First-principles data

oxygen-deficient, lanthanum-doped ZrO2 in the polar Pca21 structure (compensating vacancies on 1.56% of O sites, dopants on 6.25% of cation sites and filling adjacent cation layers one by one along the c axis) (stress-free, Zr30La2O63 cell, uniform polarization reversal with oxygen crossing the cation planes, through Pbcm) was studied in r2SCAN+rVV10 (remark: not checked against measurements), where its polarization switching barrier equals 109.8 meV per formula unit, its end-point energy difference of the switching path (final minus initial) at fixed dopant arrangement equals -0.1 meV per formula unit and its Ps along c (ΔP/2) equals 61.0 μC/cm².
Within HSE06, a Si vacancy near the interface of SiO2 on Si(110) (6.7 Å into the Si from interface 1, at a site bonded to 4 Si) (remark: one site in one model) is found to have a total spin magnetisation in charge state -1 of 1 Bohr magnetons, a closest Si–Si distance across the vacancy at charge -1 of 2.66 Å and a largest Hirshfeld atomic magnetic moment, on Si, in charge state -1 of 0.31 Bohr magnetons.
Within scalar-relativistic r2SCAN, the isolated neutral Rb–Cs diatomic system (lowest electronic state found, spin-unrestricted) is found to have a ⟨S²⟩ at 0.35 Å of 2.00, a ⟨S²⟩ at 0.4 Å of 2.01, a ⟨S²⟩ at 0.45 Å of 0.00, a ⟨S²⟩ at 0.5 Å of 2.01, a ⟨S²⟩ at 0.6 Å of 1.80 and a ⟨S²⟩ at 0.7 Å of 0.00.
Within BEEF-vdW on rev-vdW-DF2 geometries, an ordered monolayer of the thiol C11H22S (R-SH → RS* + H*, R = undec-10-enyl, H* on a surface anion) on pristine anatase TiO2(101) (3.45 molecules per nm², 2 per cell) (remark: this kind of calculation missed its lab check; such changes were mostly too negative; protons moved, so the layer isn't quite the equation's product) is found to have a coating-induced vacuum level shift without band bending of -1.35 eV.
AlN:Lu (8.33 cat%), layered hexagonal structure with the layers fixed flat (clamped to the wurtzite phase's (0001) plane at -3% biaxial strain, one quasi-random Al44Lu4N48 cell) was studied in r2SCAN+rVV10, where its effective coordination number (ECN) of Al equals 3.1, its average bond length of Al equals 1.757 Å, its effective coordination number (ECN) of Lu equals 4.1, its average bond length of Lu equals 2.055 Å, its effective coordination number (ECN) of N equals 3.0 and its average bond length of N equals 1.763 Å.
Within PBEsol, an adatom of zirconium on the L12 Al3Zr(100) surface terminated by both aluminum and zirconium (ideal cut, lowest-energy termination) (remark: the same calculation in r2SCAN missed its lab check on pure metals' adatoms; no saddle was resolved above the path's highest minimum; the saddle point is unconfirmed; uses lower magnetic states in which it wasn't relaxed) is found to have a migration activation energy of 0.76 eV and an activation energy Q for diffusion, formation plus migration, at exact stoichiometry and 300 °C of 3.51 eV.
Cl on the Se site in 2H-Se2W (2H polytype, at the measured lattice, charge +1, atom: W with 1 Cl at 2.47 Å and 5 Se at 2.51 to 2.53 Å, 2.5 Å from the defect) was studied in PBEsol ΔSCF on r2SCAN geometries (remark: such values missed their lab check, which had only other elements), where its W 4f core-electron binding energy shift (ΔCEBE) relative to the pristine lattice equals 0.61 eV.
Within HSE06 on r2SCAN geometries, a Zn atom (bonded to 4 O at 1.88 to 2.04 Å) in amorphous multicomponent oxide with In, Ga and Zn cations in a mole ratio of 5:1:6 (defect-free, quenched sample 1) (remark: such values missed their lab check; a learned potential made the glass; the sign means little, as η is near 1) is found to have a ⁶⁷Zn quadrupole coupling constant (C_Q) of -20.6 MHz.